First-principles data

Compound & Symmetry & Method & Magnetic moment [μB per atom] \\
\hline
CsNaCaI3Br & Cmc21 & r²SCAN & 0.00 \\
Y2Re3In & R-3m & revTPSS & 0.00 \\